Simulation summary

compound & space group & system & functional & remark & lowest resonant phonon-scattering frequency (sharp or broad, from the scattering phase shifts) [THz] \\
\hline
4H-silicon carbide & P6$_3$mc & Sc substituting for Si (ScSi), 4H polytype, quasi-cubic (k) Si site, charge -1 & PBEsol (partly with r2SCAN force constants) + T-matrix & not checked against measurements; the defect's scattering is probably a little low; a charged defect's resonance can depend on the cell's size; from a small supercell, whose images affect the defect strongly & 5.2 \\